DFT results

Within r2SCAN+rVV10//rev-vdW-DF2, the reaction CO* → C* + O* on Ni/Si-terminated NiSi(111) precovered with 8.6 CO per nm² (1.16 nm² cell) (remark: the same calculation in rev-vdW-DF2 missed its lab check on clean surfaces' barriers; the barrier may be far too high, as the path may not begin at the reactant's lowest pose; the surface itself rearranges; the layer rearranges into a higher form than its reference, and a lower one may exist) is found to have an E_TS relative to the gas-phase reactant of 0.98 eV and a transition-state energy relative to that on the clean surface, both referenced to the gas phase of 1.19 eV.